Calculated properties

## reaction NiO(iPr-dad)* → Ni(iPr-dad)* + O* on Ni(111), iPr-dad: 1,4-diisopropyl-1,4-diazabutadiene
RPBE//rev-vdW-DF2 results
remark: the saddle has no imaginary mode on a rigid slab
E$_a$ from the adsorbed reactant: 0.29 eV

## amorphous indium-zinc oxide (1:2 In:Zn), O atom (bonded to 2 In and 2 Zn; 3.83 Å from the defect) at an O vacancy (charge +2; the missing O was bonded to 2 In and 2 Zn; nearest metals In at 2.2 Å, Zn at 2.2 Å, In at 2.3 Å, Zn at 2.8 Å and Zn at 3.4 Å)
HSE06 on r2SCAN geometries results
remark: such values missed their lab check; a learned potential made the glass
electric quadrupole coupling constant C_Q of the O-17 nucleus: 1.66 MHz

## Al$_2$O$_3$ (amorphous, bare surface), Cl atom (bonded to Ti; Cl-Ti 2.24 Å) of intact adsorbed TiCl4, coverage 0.90 × 10¹⁴ cm⁻²
r2SCAN ΔSCF on r2SCAN+rVV10 geometries results
remark: not checked against measurements; one small patch, and a learned potential made the glass; at best metastable, as a reacted form is lower
ΔBE(Cl 2p3/2) vs. Cl bonded to Ti in TiCl$_4$(g): -1.29 eV
Cl 2p3/2 CLS in the initial-state approximation, relative to Cl bonded to Ti in isolated TiCl$_4$ molecules: -0.30 eV
Cl 2p3/2 BE shift due to final-state effects, referenced to Cl bound to Ti in TiCl$_4$ vapor: -0.99 eV

## gaseous ScBr, name: scandium monobromide
binary-encounter-Bethe (BEB) theory on G0W0 levels//ωB97X-D3(BJ) results
remark: not checked against measurements; a ground state's spin is unsure
total electron ionization cross section at 50 eV: 9.88 Å²
total electron ionization cross section at 70 eV: 9.69 Å²
total electron ionization cross section at 100 eV: 8.92 Å²
total electron ionization cross section at 200 eV: 6.63 Å²
total electron ionization cross section at 500 eV: 3.73 Å²
total electron ionization cross section at 1000 eV: 2.23 Å²

## periclase (MgO), N–B complex (N$_\text{O}$–B$_\text{Mg}$), charge 0, atom: Mg with 5 O at 2.02 to 2.17 Å, 1 N at 2.12 Å and 1 B at 2.35 Å, 2.1 Å from the defect
PBEsol ΔSCF on r2SCAN geometries results
remark: such values missed their lab check, which had only other elements; the frozen core may make Mg's shifts 10 to 20% too large
Mg 2p binding energy shift with respect to the pristine bulk: -0.06 eV

## glassy ZnSnO$_3$, reaction Zn-O + HF → Zn-F + H-O of one molecule with one Zn-O bond, at one 2.07 Å bond chosen for a low-energy saddle point, where the Zn under attack has 4 O neighbours and the leaving O has 3 Zn and 1 Sn, its other bonds lying at 97°, 111° and 125° to this one
r2SCAN+rVV10 results
remark: a learned potential made the glass; other bonds change too; the molecule falls apart with no barrier; includes a lasting rearrangement of the glass
zero-point energy correction to the reaction energy (relative to the free gas and the empty glass): 0.10 eV

## zinc-blende GaSb, Sb vacancy (V$_\text{Sb}$), charge +1, atom: Sb with 4 Ga at 2.61 to 2.69 Å, 4.4 Å from the defect
DFT (r2SCAN) results
QTAIM atomic charge of Sb in the ground state: -0.31 e
Bader charge difference Δq of Sb (defective minus pristine crystal): 0.00 e

## In-Ga-Zn oxide (amorphous, 1:2:1 metal atomic ratio), O atom (bonded to 3 In and 1 Ga at 1.88 to 2.39 Å), sample 8, generated by quenching, no defect introduced
HSE06 on r2SCAN geometries results
remark: such values missed their lab check; a learned potential made the glass
electric quadrupole coupling constant C_Q of the O-17 nucleus: -2.32 MHz

## reaction Rh(acac)(cod)* → Rh(cyclo[CCH2CH2CHCHCH2CH2CH])(acac)* + H* on Rh(211), acac: acetylacetonate, cod: 1,5-cyclooctadiene
optB88-vdW//rev-vdW-DF2 results
remark: the same calculation in rev-vdW-DF2 missed its lab check
transition-state energy relative to the gas-phase reactant: -3.19 eV

## bare Mo(110), band of the C-H stretch of CH bonded to two C and O (one mode per cell) at the reacting site after the step AlMe2(OiPr) → AlMe(OiPr)* + Me*, 1.1 nm² cell
r2SCAN+rVV10 results
remark: not checked against measurements; the product may have lower forms
IR band intensity per simulation cell (electric field along the surface normal): 21 km/mol

## HfSiO4 (space group I41/amd), Si on Hf's site next to a vacancy of Hf, in its lowest form at each charge
hybrid DFT (HSE06) results
remark: the supercell may bias an open shell's anisotropy; not checked against measurements
thermodynamic transition level ε(-1/-2) relative to the valence band maximum at a hydrostatic volumetric strain of -1.5%: 1.532 eV
thermodynamic transition level ε(-1/-2) relative to the valence band maximum at a hydrostatic volumetric strain of +1.5%: 1.449 eV
(-1/-2) charge transition level above the VBM at -2% biaxial strain in the (001) plane: 1.566 eV
(-1/-2) charge transition level above the VBM at +2% biaxial strain in the (001) plane: 1.397 eV
Fermi level above E$_V$ at which the stable charge state changes between -1 and -2, for the lowest-energy defect orientation at -1% strain under uniaxial stress along [100]: 1.508 eV
Fermi level above E$_V$ at which the stable charge state changes between -1 and -2, for the lowest-energy defect orientation at +1% strain under uniaxial stress along [100]: 1.470 eV

## o-ZrO$_2$ (Pca2₁, polar), (101) film, -3% biaxial strain, homogeneous switching via Pbcm with O crossing the cation planes
DFT (LDA) results
remark: the same calculation in r2SCAN+rVV10 missed its lab check; real films switch at far lower fields
forward-switching intrinsic E$_c$, from the steepest gradient of the energy–polarization path: 11.2 MV/cm
intrinsic coercive field from the maximum slope of the switching path, backward: 11.2 MV/cm

## O-modified Ru(0001) (5.3 O nm⁻² added to the bare surface), recoil ejection of O from the surface, outward normal impulse on an outermost oxygen atom bound to the surface via 3 ruthenium neighbors, 0.76 nm² simulation cell at 0 K
PBEsol on r2SCAN geometries results
remark: the same calculation in r2SCAN missed its lab check on differences between elements' cohesive energies
energy to remove a neutral O atom to infinity without relaxation: 6.12 eV

## Si-I, Se–B complex (Se$_\text{Si}$–B$_\text{Si}$), charge 0, spin 1/2, about Cs symmetry, nucleus: Si with 4 Si at 2.36 Å, 5.85 Å from the atom with the most spin, mean of 4 alike
hybrid DFT (HSE06) results
remark: probably depends on the cell's size; the isotropic part lacks core polarization
isotropic HFCC of ²⁹Si: -14.9 MHz
b(²⁹Si) (A∥ = a + 2b): -0.40 MHz

## thermal ALD of Al3Ti on Al-terminated Al3Ti(110) from Ti(CH3)Cl3, then Al(CH3)3, doses: 10 Pa for 2 s then 100 Pa for 10 s, with 5 s purges
a mean-field microkinetic model on RPBE//rev-vdW-DF2 (worse than guessing on published processes) results
remark: this model missed its lab check; growth from the precursor alone may be false; the model has no sink for the precursor's carbon, so any that stays limits growth; saturation is unsure, as dense layers rebuild the surface; no growth of Al3Ti, with solid TiC favoured; that may be false, as this functional puts deposition too far uphill
net Al gain per ALD cycle at a substrate temperature of 100 °C: -0.0054 atoms/nm²
net Ti gain per ALD cycle at a substrate temperature of 100 °C: 0.018 atoms/nm²

## gas-phase proton-transfer reaction SiF$_4$ + PH$_3$ → PH$_2$SiF$_3$ + HF
PW6B95-D3(BJ)//ωB97X-D3(BJ) results
ΔH of reaction at 298 K: 126.7 kJ/mol